Within r²SCAN, the (001) Hf2Co2Ir2GaAl surface in P-4m2, No. 115 (terminated by a half-occupied layer of HfGa over CoIr) is found to have a specific surface energy of 2.73 J/m2.
Within r²SCAN, the (10-1) surface of La2Cu2P3 in C2/m (ending in CuP over La) is found to have a specific surface energy of 0.70 J/m2.
the (100) FeVMoO7 surface in P-1, No. 2 (terminated by O over O and Fe) was studied in r2SCAN+U, where its specific surface energy equals 0.48 J/m2.
A (110)-oriented surface of magnesium amidoborane monoammoniate (Mg(NH3)(H5BN)2) in P21/c, No. 14 (terminated by a half-occupied layer of H over a half-occupied layer of H, HB, 2 H (out of H2B), a half-occupied layer of N2H4, a half-occupied layer of H, a half-occupied layer of N2H4, B (out of H2B), a half-occupied layer of H, 2 H, 2 H, MgN2, a half-occupied layer of H and MgH2) was studied in r2SCAN+rVV10, where its specific surface energy equals 0.26 J/m2.
Within r²SCAN, the (001) orthorhombic MnNiGe surface (terminated by Mn over Ge) is found to have a specific surface energy of 1.70 J/m2.
Within r²SCAN, the (001) YPdZn2 surface in Cmcm, No. 63 (terminated by Zn over YPd) is found to have a specific surface energy of 1.28 J/m2.
the (0001) beta-Zr2N2S surface (terminated by a half-occupied layer of S over Zr) was studied in r²SCAN, where its specific surface energy equals 1.19 J/m2.
Within r2SCAN+rVV10, the (110) KAlTe2 surface in I4/mcm, No. 140 (terminated by a half-occupied layer of K over Te) is found to have a specific surface energy of 0.30 J/m2.
the (110) Bi2TeO6 surface in Cmce, No. 64 (terminated by a half-occupied layer of TeO2 over O) was studied in r²SCAN, where its specific surface energy equals 1.12 J/m2.
Within r²SCAN, the (120) wurtz-stannite Cu2FeSiS4 surface (terminated by CuS over SiS and CuS) is found to have a specific surface energy of 0.51 J/m2.
Within r²SCAN, the (20-1) Li2SeO4·H2O surface in P21, No. 4 (terminated by 2 H (out of O2H2) over O (out of O2H2), O, LiO, LiSe, H2O (out of O2H2), 2 O, 2 O (out of O2H2) and LiSe) is found to have a specific surface energy of 0.35 J/m2.
The (110) surface of Zr6AuBi in Pm-3 (ending in half a plane of AuBi over 2 Zr) was studied in r²SCAN, where its specific surface energy equals 1.70 J/m2.
Within r²SCAN, the (010) GdReB4 surface in Pbam, No. 55 (terminated by B over B and Gd) is found to have a specific surface energy of 2.57 J/m2.
Within r²SCAN, a (001)-oriented surface of cadmium silicon arsenide (CdSiAs2) in P-4m2, No. 115 (terminated by a half-occupied layer of Cd over As) is found to have a specific surface energy of 0.59 J/m2.
the (120) SrCu3O4 surface in Cmmm, No. 65 (terminated by SrCu3O4 over SrCu3O4) was studied in r²SCAN, where its specific surface energy equals 1.21 J/m2.
Within r²SCAN, the (001) Ba8NiPdAu2 surface in P2/m, No. 10 (terminated by a half-occupied layer of Au over 2 Ba) is found to have a specific surface energy of 0.47 J/m2.